Computed values

Sn2Se3Te (space group #187); rev-vdW-DF2; density of states N(E) averaged over approximately EF ± 0.4 eV 0.475 states/eV per atom
CuV4Te8 (space group #216); PET-OMat-S (machine-learned potential); formation enthalpy -0.3 eV per atom